2H-copper(I) aluminate (No. 194) / r2SCAN+rVV10 / net spin moment 0.0 Bohr magnetons per atom